DFT results

α-cristobalite SiO<sub>2</sub>(101) with 4.9 Q³ silanols/nm², C atom (in C7H9O2Si; bonded to H and 2 C; one of 5 alike) of the adsorbed product of the step O-SiPh(OMe)2* + H2O → O-SiPh(OH)(OMe)* + MeOH (earlier: SiPh(OMe)3 binds at O-H and loses OMe as MeOH), θ = 0.61 nm⁻² / PBEsol ΔSCF on r²SCAN+rVV10 geometries (remark: not checked against measurements; the product may have lower forms) / core-level C 1s binding-energy shift (relative to C bonded to H and 2 C in gaseous SiPh(OMe)3, 1.39 and 1.40 Å from its heavy neighbours) 0.13 eV
the reaction SiF* → F* + Si* on Si-terminated NiSi2(111) / r²SCAN+rVV10//rev-vdW-DF2 (remark: not checked against measurements) / Δ<sub>r</sub>E for separately adsorbed species -0.65 eV
pseudomorphic V overlayer on Mo(110) / r²SCAN+rVV10 (remark: this method missed its lab check on wetting) / ΔE per atom for adding monolayer 1 from unstrained bulk metal (< 0 for wetting) -0.20 eV / incremental formation energy per atom of layer 2 vs. unstrained bulk metal -0.17 eV / incremental formation energy per atom of layer 3 vs. unstrained bulk metal -0.05 eV / first-monolayer wetting energy per unit area relative to the bulk metal (negative = wetting) -0.45 J/m2 / binding energy per atom of the first monolayer relative to free atoms (positive = bound) 5.11 eV / energy per atom to bury the first monolayer beneath the top substrate layer -0.18 eV
SiGe (F-43m) with N on 6.25% of the Ge sites (1.5×10²¹ cm⁻³), ordered alloy, periodic array of neutral dopants, at the undoped r2SCAN lattice, site symmetry 3m, no spin-orbit coupling / LAK on r²SCAN geometries (remark: not checked against measurements; another form is close in energy, and other methods may prefer it) / energy shift of the lowest minority-spin split CBM level relative to the undoped host -0.192 eV / spectral weight, lowest split CBM level (minority spin) 51 % / dopant-induced shift ΔE of the second-lowest sublevel of the minority-spin conduction-band edge 0.212 eV / minority-spin spectral weight of the second-lowest level of the split conduction band edge 31 %
the aqueous cleavage of the Sn-O bond of Sn(OH)3-OSn(OH)3 (a cluster model of SnO2) by acetic acid, 3 further explicit waters, etchant at 1 mol/L, a path on which the metal first binds the new group / ωB97M-V/SMD//B3LYP-D4 (remark: this method missed its lab check; the metal has fewer neighbors than in many solids, so may react far more easily than its film; the metal may hold too few waters; ωB97M-V's barriers on metals are below measured ones; forms with a further bridge, which can be much lower, were left out) / overall free-energy barrier ΔG‡ (25 °C, largest climb from the reactants or any earlier minimum) 49.3 kJ/mol / log10 of the Eyring rate constant per bond (s⁻¹) at 25 °C and 1 M etchant 4.2
bare Cu(111), reaction [C2H5S]* + HfCl4 → Cl* + [C2H5S]HfCl3 at a full inhibitor layer of ethanethiol (bound by EtSH → C2H5S* + ½ H2; 6.1 per nm²), 1.48 nm² cell / r²SCAN+rVV10 (remark: not checked against measurements; the separated products may be too high) / net reaction energy with reactants and products at infinite separation 0.72 eV
monoclinic HfO2 [P21/c], Zr on Hf's site next to interstitial H, net spin 1 μB at charge 0 and 0 μB at charge -1, in a metastable form at charge 0 / DFT-r2SCAN (remark: one charge is never the lowest (negative U); the host also self-traps holes; from an extrapolated curve; such barriers missed their lab check, and real ones can be far lower) / classical barrier for hole capture at charge state -1 (configuration-coordinate diagram) 0.06 eV
gas-phase ion-pair formation e⁻ + SiCl(OMe)2 → Si(OMe)2⁺ + Cl⁻ + e⁻ / B2GP-PLYP-D3(BJ)//ωB97X-D3(BJ) (remark: not checked against measurements) / E<sub>th</sub> (thermochemical, 0 K) 7.64 eV
surface step CH<sub>2</sub>CCCHCHC* + O* → CHCCCHCHC* + OH* on the (211) face of rhodium / harmonic transition-state theory on rev-vdW-DF2 (remark: this method missed its lab check on barriers) / log10 k<sub>fwd</sub> (s⁻¹ per site, unit coverages) at 200 °C 2.2 / log10 k<sub>fwd</sub> (s⁻¹ per site, unit coverages) at 300 °C 4.1 / log10 k<sub>fwd</sub> (s⁻¹ per site, unit coverages) at 400 °C 5.5 / log10 of the site-normalized backward rate constant in s⁻¹ at unit coverages, 300 °C 1.9
adsorbate-free Pt(111), etch step CH3F(g) → CH3 (on 1 Pt) + F (on 1 Pt) (CH3F breaking its C-F bond), surface unit cell of 1.07 nm² / r²SCAN+rVV10 (remark: its electronic state is in doubt) / r(F-C) at the TS, bond broken 1.92 Å / lower bound on the imaginary frequency of the transition state 666 cm^-1
H-transfer step from adsorbed CH<sub>3</sub>C(C)C(CH<sub>3</sub>)CO to the Ru(10-15) surface, CH<sub>3</sub>C(C)C(CH<sub>3</sub>)CO* → CH<sub>2</sub>C(C)C(CH<sub>3</sub>)CO* + H* / RPBE//rev-vdW-DF2 (remark: not checked against measurements) / Δ<sub>r</sub>E for separately adsorbed species -0.44 eV
S substituting for Mo at the coincidence interface of tetragonal MoSi2(110) with Ti-terminated TiN(111), substituting on the most open Mo site, one solute atom per 0.71 nm², matched at 4:9 surface cells, rotated by 0.1°, TiN strained by 0.9% and 0.6% / DFT-r2SCAN (remark: not checked against measurements; an idealized interface, with no sites tried inside the TiN) / segregation energy relative to a substitutional site in bulk MoSi<sub>2</sub> (negative = favorable segregation) -3.52 eV
amorphous InGaZnO4, O atom (bonded to 3 In and 1 Ga at 2.07 to 2.27 Å), defect-free, quenched sample 8 / HSE06 on r²SCAN geometries (remark: such values missed their lab check; a learned potential made the glass) / NQCC C_Q for ¹⁷O -2.40 MHz
bare bixbyite In<sub>2</sub>O<sub>3</sub>(111) surface, reaction In(HCOO)3* + 3 H* (on O) → In vacancy holding 3 H + In(HCOO)3(g) at a top In atom (originally bonded to 5 O), surface unit cell of 1.78 nm² / ωB97M-V//r²SCAN+rVV10 (remark: not checked against measurements; a state may be metastable; the last uptake includes an O atom's return to its site) / energy change on desorption of the etch product 3.98 eV
SiO<sub>2</sub> glass with six Si atoms per OH group (represented by Si<sub>36</sub>O<sub>75</sub>H<sub>6</sub>), reaction Si-OH + HF → Si-F + H2O of one molecule with one Si-OH bond, at one 1.62 Å bond picked for a low transition state, with the attacked Si bonded to 4 O, and the leaving O to 1 H and 1 Si at an angle of 122° to the bond, with the molecule beside it, before it reacts / r²SCAN+rVV10 (remark: the glass is a bond-switching model) / Si–O distance (attacked atom to leaving atom) 1.62 Å / distance of the molecule's fluorine atom from the attacked silicon atom 3.34 Å / separation of the migrating hydrogen from the molecule-derived fluorine 0.96 Å / leaving O–transferred H separation 2.92 Å
gaseous TaCl4(OEt)⁻, doublet, anion of: tetrachloro(ethoxo)tantalum / ωB97X-D3(BJ) / distance from the Ta centre to the nearest ligand Cl atom 2.363 Å / longest Ta–Cl distance from the central atom to a ligand 2.438 Å / distance between Ta and O 1.870 Å / smallest Cl–Ta–Cl valence angle 89 ° / largest angle subtended at Ta by two Cl atoms 178 ° / minimum bond angle θ(Cl–Ta–O) 89 °
polar o-phase (Pca21) Hf<sub>0.5</sub>Zr<sub>0.5</sub>O<sub>2</sub> containing uncompensated O vacancies at a site concentration of 1.56%, (001) film, +2% epitaxial strain, one Hf<sub>16</sub>Zr<sub>16</sub>O<sub>63</sub> SQS supercell / DFT-r2SCAN (remark: not checked against measurements) / a-axis lattice parameter 5.369 Å / cell parameter b 5.153 Å / c 5.014 Å
hydroxylated ZrO<sub>2</sub>(-111) in the monoclinic phase, with 4.5 bridging OH/nm², reaction O-H* + Ru(EtCp)2 → O-Ru(EtCp)* + EtCpH (Ru(EtCp)2 = bis(ethylcyclopentadienyl)ruthenium) at a full inhibitor layer of bis(dimethylamino)dimethylsilane (bound by SiMe2(NMe2)2 + H* → SiC4H12N* + C2H7N; 2.3 per nm²), 1.33 nm² slab cell, gas phase at 10 Pa / transition-state theory on HSE06-D3(BJ)//r²SCAN+rVV10 (remark: not checked against measurements; from a constrained structure, not a true saddle; its electronic state is in doubt; the final products' energy is unknown; the reference layer relaxed to a lower form; with estimated vibrations) / log₁₀ of the net reaction rate per surface site (s⁻¹) at 150 °C, side reactions ignored -77.1 / log₁₀ of the net reaction rate per surface site (s⁻¹) at 250 °C, side reactions ignored -62.8 / log₁₀ of the net reaction rate per surface site (s⁻¹) at 350 °C, side reactions ignored -53.0
free-standing (110) film of 10 cation layers cut from zinc blende (F-43m) AlN, planes indexed in a 4.4 × 4.4 × 4.4 Å lattice, (2×2) surface mesh, loading of 3 HF/54 Å² on each face / r²SCAN+rVV10 (remark: not checked against measurements; sensitive to the arrangement of H) / magnitude of the vacuum potential step across the slab 0.00 eV / change in ionization potential relative to the bare film (from the bulk VBM, averaged over both surfaces) 1.56 eV
substitutional Sb on the W site in freestanding 2H-WSe<sub>2</sub> monolayer / rev-vdW-DF2 (remark: such values missed their lab check) / E(+1/0) - E<sub>VBM</sub> -0.08 eV / E<sub>CBM</sub> - E(+1/0) 1.68 eV / (+1/0) transition level referenced to vacuum -5.40 eV / E(0/−1) - E<sub>VBM</sub> 0.79 eV / E<sub>CBM</sub> - E(0/−1) 0.81 eV / (0/-1) transition level referenced to vacuum -4.53 eV
AlH3(N(CH3)3) adsorbed on Al/Ni-terminated NiAl(110) precovered with 2.4 acac per nm², 1.64 nm² cell, acac: acetylacetonate / rev-vdW-DF2 (remark: this method missed its lab check on clean surfaces; the clean surface's cell may differ in width) / weakening of adsorption relative to the clean surface (positive if weaker) 0.16 eV
Rh(CH<sub>3</sub>)(PF<sub>3</sub>)<sub>2</sub> on Al/Rh-terminated RhAl(110) / rev-vdW-DF2 (remark: this method missed its lab check) / formation energy relative to Rh(s), CH<sub>4</sub>(g), HF(g), PH<sub>3</sub>(g) and H<sub>2</sub>(g) -4.22 eV
amorphous In-Ga-Zn oxide (In:Ga:Zn = 2:1:3), Zn atom (bonded to 5 O; 3.66 Å from the defect) at an O vacancy holding one H (charge -1; as H on metal; the missing O was bonded to 2 In and 2 Zn; nearest metals Zn at 1.9 Å, In at 1.9 Å, Zn at 2.3 Å, In at 2.6 Å and Zn at 3.7 Å) / DFT-r2SCAN (remark: not checked against measurements; a learned potential made the glass; it may ionize in a larger cell; metals trap two of the electrons, and in HSE06 such forms are almost never as stable as charge +1; without the cell's charged background, about 0.2 eV higher per unit of positive charge; with the core hole its sign may differ) / initial-state ΔBE(Zn 1s) vs. the Zn mean in the defect-free film -0.05 eV / initial-state contribution to the Zn 1s binding energy shift, referenced to the same atom with no defect present 0.11 eV
beta-trisilicon tetranitride, interstitial Fe (Fe<sub>i</sub>), total magnetization (μB): 2 for q = -2, 1 for q = -3 / DFT-r2SCAN (remark: the same atoms are lower as another defect; may be a broken-symmetry spin state; such values missed their lab check) / reorganisation energy λ for q = -2, starting at the q = -3 equilibrium geometry 1.00 eV / Huang–Rhys factor for lattice relaxation after the charge-state change -3 → -2, evaluated in charge state -2 25 / effective vibrational quantum ħΩ at charge -2 along the generalized coordinate Q between charge states -2 and -3 34 meV / reorganisation energy λ for q = -3, starting at the q = -2 equilibrium geometry 0.90 eV / Huang–Rhys factor for lattice relaxation after the charge-state change -2 → -3, evaluated in charge state -3 20 / effective vibrational quantum ħΩ at charge -3 along the generalized coordinate Q between charge states -2 and -3 37 meV
the gas-phase reaction MoOCl4 + SiCl(OSiH3)3 → Mo(OSi(OSiH3)3)Cl5, second reactant: a molecular model of a chloride; surface modeled: silica / r²SCAN-D4//ωB97X-D3(BJ) (remark: not checked against measurements) / Δ<sub>r</sub>H(298 K) 7.1 kJ/mol
gas-phase dissociation Bi(OMe)2⁺ → Bi(OMe)⁺ + OCH3 / ωB97M-V//ωB97X-D3(BJ) (remark: not checked against measurements) / dissociation energy at 0 K 2.59 eV
gas-phase dissociation GaMe2(OMe) → GaMe(OMe) + CH3 / r²SCAN-D4//ωB97X-D3(BJ) (remark: not checked against measurements) / bond dissociation energy D_0 2.92 eV
non-polar Pbcn phase of HfO<sub>2</sub> with 6.25% of the cations replaced by Ce, on a (001) polar-phase template at -1% epitaxial strain, in its own energetically favored orientation, one Hf<sub>30</sub>Ce<sub>2</sub>O<sub>64</sub> quasirandom configuration / HSE06 on r²SCAN+rVV10 geometries (remark: not checked against measurements) / energy of the highest filled state with respect to the polar Pca2_1 film's, with the anions as the alignment reference -0.34 eV / E<sub>CBM</sub> − E<sub>CBM</sub>(polar Pca21 film), aligned at the anions -0.23 eV
gas-phase reaction CH3NC(CH3)NCO → CH3C(N)NCO + CH3 / rev-vdW-DF2//PBE0-D3(BJ) (remark: not checked against measurements) / Δ<sub>r</sub>H(298 K) 336.7 kJ/mol
interstitial K in a-Si:H with 10 at.% H, +1 charge state, average over supercells / HSE06 on r²SCAN geometries (remark: not checked against measurements; a learned potential made the glass; an electronic state is unsure; a saddle is unconfirmed; a lower path may be missing) / overall barrier to travel 10 Å from the most stable position 3.50 eV
OH-covered Cu<sub>2</sub>O(100) (5.6 bridging OH per nm²), a model for native Cu oxide, reaction [C2H5O]* + Ru(tmm)(CO)3 → [C2H5O]Ru(tmm)(CO)2* + CO (Ru(tmm)(CO)3 = tricarbonyl(trimethylenemethane)ruthenium) at a full inhibitor layer of ethanol (bound by EtOH + OH* → C2H5O* + H2O; 5.6 per nm²), 1.43 nm² slab cell, gas phase at 10 Pa / transition-state theory on optB88-vdW//r²SCAN+rVV10 (remark: not checked against measurements; from a constrained structure, not a true saddle; with estimated vibrations) / activation energy for reaction out of the adsorbed state from the Arrhenius equation at 250 °C 4.05 eV / log10 of the rate constant from the adsorbed state in s⁻¹ at 250 °C -26.1 / log10 of the fraction of impinging molecules that react at 250 °C -39.8
glassy Al<sub>2</sub>SiO<sub>5</sub>, one Ar atom, transition state for passage through the bottleneck of one cell (ring of 5 Al, 2 Si and 7 O), centred 1.48 Å from the nearest atom of the undeformed glass, tightest contact Ar to O at 2.46 Å / r²SCAN+rVV10 (remark: a learned potential made the glass; bonds of the glass change) / Bader atomic charge Q(Ar) -0.03 e / maximum displacement magnitude among the glass matrix atoms 1.02 Å / ΔE<sub>strain</sub> of the amorphous host 1.36 eV